monoclinic ZrTi$_{4}$N$_{5}$ in C2/m, no. 12, (100) facet, 4.4 Å slab | r2SCAN (remark: doubtful: it includes the strain energy of another functional's geometry) | surface energy per unit area 2.88 J/m2
cubic Co in Fm$\bar{3}$m, no. 225, (110) facet, 12.2 Å slab | PBEsol (remark: doubtful: it includes the strain energy of another functional's geometry) | surface energy per unit area 3.42 J/m2 [experimental value: Co (Fm-3m): mean surface energy = 2.282 J/m² (high temperature, near melting point)]
alpha-Ga$_{2}$O$_{3}$, (0001) facet, 6.8 Å slab | PBEsol+D3(BJ) (remark: doubtful: it includes the strain energy of another functional's geometry) | surface energy per unit area 1.84 J/m2
tetragonal GeO$_{2}$, (100) facet, 4.5 Å slab | r2SCAN (remark: doubtful: it includes the strain energy of another functional's geometry) | surface energy per unit area 1.19 J/m2
Heusler NbRu$_{2}$Al, (110) facet, 6.4 Å slab | r2SCAN (remark: doubtful: it includes the strain energy of another functional's geometry) | surface energy per unit area 2.76 J/m2
AgCuAs2Te2 in Pmn21, (100) surface, 4.4 Å film | PET-OMat-S (machine-learned potential) | surface energy per unit area 0.23 J/m2
rock-salt CdS, (001) facet, 5.4 Å slab | PBEsol | surface energy per unit area 0.34 J/m2
GdY5 in Amm2, (010) surface, 3.6 Å film | r2SCAN (remark: doubtful: it includes the strain energy of another functional's geometry) | surface energy per unit area 1.06 J/m2
wurtzite InP, (11$\bar{2}$0) facet, 10.4 Å slab | r2SCAN | surface energy per unit area 0.65 J/m2 [experimental value: InP (F-43m): surface energy = 0.86 J/m² ((110) face, fracture surface energy)]
Fe2CoNi in Pmmm, (110) surface, 6.1 Å film | MACE-MPA-0 (machine-learned potential) | surface energy per unit area 2.03 J/m2
monoclinic CdZn$_{3}$O$_{4}$ in Cm, no. 8, (010) facet, 6.6 Å slab | SevenNet-0 (machine-learned potential) | surface energy per unit area 0.71 J/m2
monoclinic HfTiO$_{4}$ in P2$_{1}$/m, no. 11, (010) facet, 7.3 Å slab | PBE | surface energy per unit area 0.48 J/m2
trigonal Mg$_{2}$CdZnS$_{4}$ in P3m1, no. 156, (11$\bar{2}$0) facet, 8.1 Å slab | SevenNet-0+D3(BJ) (machine-learned potential) | surface energy per unit area 0.70 J/m2
CsCl-type RuZr, (110) facet, 6.9 Å slab | PBEsol | surface energy per unit area 2.38 J/m2
marcasite FeTe$_{2}$, (001) facet, 3.8 Å slab | PBE (remark: doubtful: it includes the strain energy of another functional's geometry) | surface energy per unit area 0.85 J/m2
B20 NiSi, (001) facet, 6.7 Å slab | PBE (remark: doubtful: it includes the strain energy of another functional's geometry) | surface energy per unit area 0.83 J/m2
beta-TaNO in P21/c, (010) surface, 7.5 Å film | PBEsol | surface energy per unit area 3.32 J/m2
monoclinic CoPtCu$_{5}$ in Cm, no. 8, (010) facet, 3.9 Å slab | EAM (force field) | surface energy per unit area 2.17 J/m2
orthorhombic ZrTiSi$_{2}$ in Pmn2$_{1}$, no. 31, (100) facet, 9.2 Å slab | PBEsol | surface energy per unit area 2.08 J/m2
TiNbGe2 in Cmmm, (100) surface, 7.2 Å film | LDA (remark: doubtful: it includes the strain energy of another functional's geometry) | surface energy per unit area 2.09 J/m2
NbMo in Pm-3m, (110) surface, 11.4 Å film | PBE | surface energy per unit area 2.58 J/m2
cubic Ni$_{2}$AuSn in Fm$\bar{3}$m, no. 225, (110) facet, 6.6 Å slab | PBE | surface energy per unit area 1.03 J/m2
HfSiO4 in I41/amd, (110) surface, 7.0 Å film | SevenNet-l3i5 (machine-learned potential) | surface energy per unit area 1.23 J/m2
CaBeZnGe2 in P4/nmm, (100) surface, 8.1 Å film | LDA | surface energy per unit area 1.06 J/m2